{"formula": "P42/mnm IrO2(110) on P21/c La2SiO5(010)", "xc": "r²SCAN+rVV10", "closest atomic contact across the interface [angstrom]": 1.94, "potential step due to the interface dipole [eV]": 1.55}
{"formula": "YSi(010) on top of Ti(0001), coincidence cell 2", "xc": "r²SCAN+rVV10", "separation work [J/m2]": 2.51, "closest atomic contact across the interface [angstrom]": 2.77, "work function of the film minus that of the substrate [eV]": -2.23}
{"formula": "2D heterostructure LaOCl/HgI2", "xc": "HSE06 with r²SCAN's spin-orbit shift", "theoretical bandgap of the bottom layer [eV]": 2.56, "theoretical bandgap of the top layer [eV]": 5.90}
{"formula": "FeNi3(100) on top of SiO2(001) [P41212]", "xc": "r²SCAN+rVV10", "closest atomic contact across the interface [angstrom]": 1.94, "potential step due to the interface dipole [eV]": -1.67}
{"formula": "CaAl4O7(100) deposited on tetragonal GeO2(101)", "xc": "r²SCAN+rVV10 with HSE06 band edges", "valence band lineup (film measured from the substrate) [eV]": 0.267, "conduction band lineup (film measured from the substrate) [eV]": 2.40}
{"formula": "F-43m BN(111)B on C2/c ZnSiO3(100)", "xc": "r²SCAN+rVV10", "separation work [J/m2]": 2.40, "closest atomic contact across the interface [angstrom]": 1.48, "potential step due to the interface dipole [eV]": 3.12}
{"formula": "AlF3(10−10) (rhombohedral trifluoride type) with an Ag(001) overlayer", "xc": "r²SCAN+rVV10 with HSE06 band edges", "n-type Schottky barrier [eV]": 2.03}
{"formula": "BaO-terminated BaZrO3(001) (cubic perovskite type) with a Li(110) overlayer", "xc": "r²SCAN+rVV10", "interfacial spacing d [angstrom]": 2.62}
{"formula": "I41/amd HfSiO4(110) on P42/mnm MgF2(100), fit 2", "xc": "r²SCAN+rVV10", "separation work [J/m2]": 2.06, "closest atomic contact across the interface [angstrom]": 2.01, "potential step due to the interface dipole [eV]": 0.429}
{"formula": "HfMo2(100) on top of TiSi(110)", "xc": "r²SCAN+rVV10", "separation work [J/m2]": 4.49, "closest atomic contact across the interface [angstrom]": 2.37, "work function of the film minus that of the substrate [eV]": -0.550}
{"formula": "Ti/Si(110) Schottky junction", "xc": "r2SCAN", "specific interface energy γi [J/m2]": -1.31}
{"formula": "F-43m GaAs(110) on I-43d Sc4C3(110)", "xc": "r²SCAN+rVV10", "closest atomic contact across the interface [angstrom]": 1.97}